Compound, System, Functional, Remark, Isotropic ⁷³Ge hyperfine constant [MHz], ⁷³Ge dipolar hyperfine constant T (A∥ = a_iso + 2T) [MHz]
germanium-I, "Cr interstitial (Cr_i), at the measured lattice, charge +1, spin 5/2, about Td symmetry, nucleus: Ge with 4 Ge at 2.43 to 2.44 Å, 5.01 Å from the atom with the most spin, mean of 4 alike", DD-PBE0 on HSE06 geometries, the isotropic part lacks core polarization, -2.55, -0.05